crystal; symmetry; system; functional; remark; result
AlLi; Fd-3m, no. 227; randomly located aluminum vacancy defects (V_Al), 6.2 per 100 lattice sites, or 12% of the Al sites; LDA on PBEsol geometries; many defects may have changed form on relaxing; Fermi-level DOS per atom 0.21 states/(eV atom)
gas-phase dissociation C6H6 → Ph + H; -; parent molecule: benzene; ωB97M-V//ωB97X-D3(BJ); not checked against measurements; bond dissociation energy D_0 4.83 eV